Simulation summary

- Ce$_2$Mg$_3$Co$_2$ (space group Cmmm): r2SCAN meta-GGA density 5.33 g/cm3, E$_{hull}$ (compound itself excluded from the hull) 50 meV/atom, cohesion energy 3.29 eV atom⁻¹, density of states at the Fermi level 0.54 per eV per atom
- Dy$_2$CrSbO$_7$ (space group Imma): r2SCAN+U density 7.69 g/cm3, E$_{hull}$ (compound itself excluded from the hull) -7 meV/atom
- Li$_3$Ge (space group P$\bar{6}$m2): GGA-PBE density 2.51 g/cm3, cohesion energy 2.48 eV atom⁻¹, density of states at the Fermi level 0.19 per eV per atom
- ZrMn$_2$N (space group P4/mmm): r2SCAN+rVV10 density 6.78 g/cm3, cohesion energy 5.39 eV atom⁻¹, density of states at the Fermi level 0.682 per eV per atom
- Ti$_3$RhC$_2$ (space group P6$_3$/mmc): r2SCAN meta-GGA density 6.32 g/cm3, E$_{hull}$ (compound itself excluded from the hull) 41 meV/atom, cohesion energy 6.68 eV atom⁻¹, density of states at the Fermi level 0.31 per eV per atom
- AgScS$_2$ (space group R$\bar{3}$m): r2SCAN meta-GGA density 4.63 g/cm3, E$_{hull}$ (compound itself excluded from the hull) 29 meV/atom, cohesion energy 4.60 eV atom⁻¹
- Zn$_2$MnPCl$_3$ (space group Pmm2): r2SCAN meta-GGA density 3.36 g/cm3, E$_{hull}$ (compound itself excluded from the hull) 69 meV/atom, cohesion energy 2.94 eV atom⁻¹
- Li$_2$TeO$_4$ (space group Cmmm): r2SCAN+rVV10 density 4.44 g/cm3, cohesion energy 4.11 eV atom⁻¹ [expt.: Li2TeO4 (tetragonal, distorted inverse spinel, P4122): density = 4.48 g/cm³ (measured density)]
- BaPb$_4$WO$_8$ (space group F$\bar{4}$3m): r2SCAN meta-GGA density 7.34 g/cm3, E$_{hull}$ (compound itself excluded from the hull) 73 meV/atom, cohesion energy 5.02 eV atom⁻¹
- KOsO$_4$ (space group I$\bar{4}$): r2SCAN meta-GGA density 4.81 g/cm3, E$_{hull}$ (compound itself excluded from the hull) 8 meV/atom, cohesion energy 4.78 eV atom⁻¹
- ThFe$_3$Al$_2$ (space group P6/mmm): r2SCAN meta-GGA density 7.64 g/cm3, cohesion energy 4.72 eV atom⁻¹, density of states at the Fermi level 0.678 per eV per atom
- MnNi$_2$Cu (space group P4/mmm): GGA-PBE density 8.40 g/cm3, E$_{hull}$ (compound itself excluded from the hull) 37 meV/atom, cohesion energy 4.29 eV atom⁻¹, density of states at the Fermi level 0.51 per eV per atom